monoclinic hafnium oxide [P2₁/c], Ba–Nb defect pair (BaHf–NbHf), charge 0, spin 1/2, about C1 symmetry, nucleus: Hf with 7 O at 1.97 to 2.46 Å, 2.26 Å from the atom with the most spin
functional: HSE06
remark: this charge is never the stable one
Voronoi spin population of the atom: -0.013 electrons
local s-channel spin population (PAW-sphere projection): -0.001 electrons
p contribution to the site's PAW-sphere spin magnetisation: -0.001 electrons
atomic d spin population ρd (PAW sphere): -0.013 electrons

baddeleyite (zirconia), Ge–F defect pair (Ge_Zr–Fᵢ), charge 0, spin 1/2, about C1 symmetry, nucleus: Zr with 8 O at 2.05 to 2.38 Å, 2.23 Å from the atom with the most spin
functional: PBEsol on HSE06 geometries
remark: a lower, rearranged state exists; the isotropic part lacks core polarization
axial hyperfine parameter b of ⁹¹Zr (defined by A∥ = a + 2b): 0.36 MHz

HfSiO4 [I41/amd], P on Si's site next to Ti on Hf's site, charge -2, spin 1/2, about C1 symmetry, nucleus: O with 1 Si at 1.62 Å, 1 Ti at 2.05 Å and 1 Hf at 2.21 Å, 2.05 Å from the atom with the most spin
functional: HSE06
¹⁷O principal hyperfine coupling constant (smallest in magnitude): 3.48 MHz
¹⁷O HFC principal value Aii (second largest in magnitude): 6.25 MHz
¹⁷O A-tensor eigenvalue of largest magnitude: 8.41 MHz
A_iso^core(¹⁷O): -0.04 MHz

Al(C₂H₅)₂* + CuI* → Al(C₂H₅)₂I* + Cu* step on the (001) facet of the η2 phase of CuAl with Al/Cu termination, Miller indices referred to axes b < c < a
functional: rev-vdW-DF2
remark: this method puts whole depositions too far uphill
surface reaction energy ΔE, each adsorbate in its own cell: 0.25 eV

missing Si atom close to the Si₃N₄/Si(111) heterointerface, site with 4 bonded Si neighbours, 4.6 Å into Si from interface 1
functional: HISS
remark: one site in one model; one charge is only metastable; a nearby site is lower; a lower state of another sort isn't counted; not converged with the cell's size; the same calculation in HSE06 missed its lab check
Fermi energy relative to the Si VBM at which charge states -1 and -2 are equally stable: 1.66 eV

In-Ga-Zn oxide (amorphous, 1:4:1 metal atomic ratio), O atom (bonded to 2 In and 1 Ga; 3.26 Å from the defect) at interstitial H (charge -1; as a hydroxyl; nearest metals Ga at 2.4 Å, Zn at 2.4 Å, Ga at 2.5 Å, Ga at 2.5 Å and In at 2.8 Å)
functional: r2SCAN
remark: such values missed their lab check; a learned potential made the glass; metals trap two of the electrons, and in HSE06 such forms are almost never as stable as charge +1
¹⁷O quadrupolar coupling constant C_Q: 4.75 MHz
quadrupolar asymmetry parameter ηQ: 0.54

F₂ over chlorinated rutile TiO₂(110) bearing Cl at 2.6 nm⁻² in terminal and 2.6 nm⁻² in bridging sites, molecularly adsorbed at 0.87 per nm²
functional: r²SCAN+rVV10
remark: at best metastable, as a reacted form is lower in r2SCAN+rVV10
Bader charge on the adsorbate (net, positive for electron loss): -0.09 e
adsorption-induced change in vacuum level, ΔE_vac: -0.04 eV

amorphous indium-zinc oxide (5:1 In:Zn), O atom (bonded to 3 In; 2.64 Å from the defect) at interstitial H (charge -1; as H on metal; nearest metals In at 1.8 Å, In at 1.9 Å, In at 3.0 Å, In at 3.5 Å and Zn at 3.6 Å)
functional: r2SCAN
remark: such values missed their lab check; a learned potential made the glass; usually not the lowest form at this charge
¹⁷O quadrupolar coupling constant C_Q: 4.99 MHz
quadrupolar asymmetry parameter ηQ: 0.57

reactant complex of the gas-phase abstraction Rh(Me-amd)(CO)2 + O → Rh(CH3NC(CH2)NCH3)(CO)2 + OH, triplet; Me-amd: N,N'-dimethylacetamidinate
functional: PBE0-D3(BJ)//ωB97X-D3(BJ)
remark: not checked against measurements
ΔH(298 K) relative to separated reactants: -97.7 kJ mol⁻¹

one Ne atom interacting with a free-standing 1H-MoSe₂ monolayer containing one V_Se on its top face, at its physisorption minimum on the upper side
functional: HSE06-D3(BJ) on r²SCAN+rVV10 geometries
theoretical band gap at Γ for a periodic sheet of 80 atoms: 1.59 eV

shorted metal-ferroelectric-metal structure of Pca2_1 Hf₀.₅Zr₀.₅O₂(111) with Ru(0001) as top and bottom electrodes, 6 cation planes thick, ordered alloy, hcp Ru strained to fit the film, abrupt single-domain model, polarization counted from cubic fluorite, with W in place of the metal of the electrode's first plane at its top interface, polarized away from the top interface, planes counted from the interface that the polarization points away from
functional: r²SCAN+rVV10
remark: not checked against measurements
out-of-plane polar off-centering of cations relative to anions in cation plane 1: 0.22 Å
out-of-plane polar off-centering of cations relative to anions in cation plane 2: 0.19 Å
out-of-plane polar off-centering of cations relative to anions in cation plane 3: 0.19 Å
out-of-plane polar off-centering of cations relative to anions in cation plane 4: 0.19 Å
out-of-plane polar off-centering of cations relative to anions in cation plane 5: 0.19 Å
out-of-plane polar off-centering of cations relative to anions in cation plane 6: 0.24 Å

aqueous Si(GeH₃)(OH)₂-GeH₃ + F⁻ reaction (Si–Ge cleavage, SiGe cluster model), no added explicit waters, c(etchant) = 1 mol dm⁻³, via an associative pathway
functional: ωB97M-V/SMD//B3LYP-D4
remark: this method missed its lab check; with so few waters the barrier may be far off; ωB97M-V's barriers for Ge and SiGe are far above those from measured etch rates
ΔG‡(25 °C, largest rise from reactants or any earlier minimum): 17.5 kJ mol⁻¹
base-10 logarithm of the per-bond Eyring rate in s⁻¹ at 25 °C and an etchant concentration of 1 mol L⁻¹: 9.7

amorphous In-Ga oxide (In:Ga = 1:1), In atom (bonded to 5 O; 3.27 Å from the defect) at interstitial H (charge -1; as H on metal; nearest metals Ga at 1.5 Å, In at 2.3 Å, Ga at 3.2 Å, In at 3.3 Å and Ga at 3.3 Å)
functional: LAK on r²SCAN geometries
remark: such values missed their lab check, which had only other elements; a learned potential made the glass; usually not the lowest form at this charge
¹¹⁵In C_Q: 183 MHz

gaseous Ru(Me-amd)2(CO)2, name: dicarbonylbis(N,N'-dimethylacetamidinato)ruthenium
functional: G0W0@ωB97X-D3(BJ)//ωB97X-D3(BJ)
remark: not checked against measurements
binding energy of occupied level 25 counted down from the HOMO, degenerate levels counted once: 26.2 eV
binding energy of occupied level 26 counted down from the HOMO, degenerate levels counted once: 28.8 eV
binding energy of occupied level 27 counted down from the HOMO, degenerate levels counted once: 33.8 eV

interstitial zinc near the interface between amorphous Al₂O₃ and the underlying amorphous InGaZn₄O₇, 6.9 Å into the amorphous InGaZn4O7 from interface 2, bonded to 4 O at charge +2, Fermi level at the VBM of amorphous InGaZn4O7, against hcp Zn
functional: HSE06
remark: one site in one model; includes a wider rearrangement of the stack; the defect moves or rebonds away from this site; not converged with the cell's size; a hybrid's energy for a metal is a doubtful reference; not checked against measurements
ΔHf (q = +2): -5.59 eV

clean (100) surface of TiN, one impact of a neutral 25 eV Xe atom, incidence along the surface normal, lateral distance 1.08 Å to an N at the top and 1.12 Å to a Ti 0.2 Å below the top, slab temperature 0 K, at peak projectile force
functional: r²SCAN+rVV10 on r²SCAN geometries
remark: not checked against measurements; one trajectory, not a mean
potential energy relative to the slab at rest and the projectile at infinity: 10.70 eV